DFT results

## K3LiFeH6 (R-3c)
hybrid DFT (HSE06) results
calculated direct gap Eg^dir: 3.58 eV

## GeBr2 (P42/mnm, No. 136)
hybrid DFT (HSE06) results
calculated direct gap Eg^dir: 2.61 eV
calculated electronic band gap Eg with SOC included: 2.00 eV
ρ: 4.18 g/cm³
decomposition energy (negative if stable): 83 meV per atom

## AlSbTeS2 (Cmc21, No. 36)
optB88-vdW results
calculated direct gap Eg^dir: 1.29 eV

## CdBe5Se6 (P31m, No. 157)
hybrid DFT (HSE06) results
calculated direct gap Eg^dir: 4.00 eV
calculated electronic band gap Eg with SOC included: 3.71 eV
ρ: 4.68 g/cm³
decomposition energy (negative if stable): 41 meV per atom

## BeAsP (Pna21)
hybrid DFT (HSE06) results
calculated direct gap Eg^dir: 2.32 eV
ρ: 3.58 g/cm³
decomposition energy (negative if stable): 51 meV per atom

## Li3Cu3In6Sn2S14 (P1, No. 1)
hybrid DFT (HSE06) results
calculated direct gap Eg^dir: 2.01 eV

## MgHg3As16 (P21, No. 4)
hybrid DFT (HSE06) results
calculated direct gap Eg^dir: 0.98 eV

## BaTb2S4 (Pnma, No. 62)
hybrid DFT (HSE06) results
remark: 4f levels left out
calculated direct gap Eg^dir: 2.57 eV
calculated electronic band gap Eg with SOC included: 2.55 eV

## Cd2OTe (I-42d, No. 122)
hybrid DFT (HSE06) results
calculated direct gap Eg^dir: 0.62 eV
ρ: 6.42 g/cm³
decomposition energy (negative if stable): 108 meV per atom

## MgCdInAsSe2 (P3m1, No. 156)
DFT (r2SCAN) results
calculated direct gap Eg^dir: 0.93 eV

## Y2SiO4(CO3) (P-1)
hybrid DFT (HSE06) results
calculated direct gap Eg^dir: 6.92 eV
calculated electronic band gap Eg with SOC included: 6.88 eV

## B1 PbS
hybrid DFT (HSE06) results
calculated direct gap Eg^dir: 0.84 eV
observed: smallest direct gap = 0.41 eV (rocksalt, 300 K)

## K2Hf3O6(O2) (P21/m)
r2SCAN0 results
calculated direct gap Eg^dir: 6.51 eV
ρ: 6.47 g/cm³
decomposition energy (negative if stable): 80 meV per atom

## orange HgI2 (P42/nmc, No. 137)
hybrid DFT (HSE06) results
calculated direct gap Eg^dir: 2.19 eV
observed: HgI2 (tetragonal, P42/nmc): band gap = 2.13 eV (298 K)

## Na2SrS2 (P-3m1, No. 164)
hybrid DFT (HSE06) results
calculated direct gap Eg^dir: 3.95 eV
ρ: 2.66 g/cm³
decomposition energy (negative if stable): 19 meV per atom

## CuZn4O5 (I-4)
r2SCAN+U results
calculated direct gap Eg^dir: 1.06 eV

## ScAl3O6 (C2/m, No. 12)
DFT (r2SCAN) results
calculated direct gap Eg^dir: 5.27 eV

## BeS2 (Pa-3, No. 205)
DFT (r2SCAN) results
calculated direct gap Eg^dir: 1.87 eV

## In2SbP (I-42d, No. 122)
hybrid DFT (HSE06) results
calculated direct gap Eg^dir: 0.76 eV
calculated electronic band gap Eg with SOC included: 0.64 eV

## BaAl2O4 (P-31m)
r2SCANh results
calculated direct gap Eg^dir: 5.99 eV
ρ: 4.21 g/cm³
decomposition energy (negative if stable): 10 meV per atom
observed: BaAl2O4 (P63): band gap = 5.8 eV (approximate), density = 3.99 g/cm³

## CaBiO3 (R3)
hybrid DFT (HSE06) results
calculated direct gap Eg^dir: 2.28 eV

## BaGe2O5 (Cmce, No. 64)
hybrid DFT (HSE06) results
calculated direct gap Eg^dir: 3.91 eV
calculated electronic band gap Eg with SOC included: 3.91 eV

## LiAgGa2Te4 (I-42m, No. 121)
hybrid DFT (HSE06) results
calculated direct gap Eg^dir: 1.14 eV

## As2Te2Se (R-3m, No. 166)
r2SCAN+D4 results
calculated direct gap Eg^dir: 0.72 eV